formula	symmetry	case	functional	remark	r²SCAN co-adsorption energy of adjacent CH4 fragments [eV]
Ac2BaO4(01-15) surface	R-3m	-	DFT (r2SCAN)	on (01−15), C next to Ac and Ba, H to O	0.40
NiScP(210) surface	Pnma	-	DFT (r2SCAN)	on (210), C next to Ni, H to Ni and Sc	0.33
CdCu4Tb(111) surface	F-43m	-	DFT (r2SCAN)	on the Tb side of (111), C next to Tb, H to Cu	0.23
Y3Zr2Sn2Sb	Cmcm	(100) surface	DFT (r2SCAN)	on the Y side of (100), next to Y and Zr	-0.90
CoScGe(101) surface	Pnma	-	DFT (r2SCAN)	on (101), nearest to Co	-0.45
SrO	P-3m1	(01-13) surface	DFT (r2SCAN)	on (01−13), C next to Sr, H to O	-1.00
Rh3Ge2(0001) surface	P-3m1	-	DFT (r2SCAN)	on (0001), nearest to Rh	0.78
CoLaSi(001) surface	P4/nmm	-	DFT (r2SCAN)	on (001), nearest to La and Si	0.46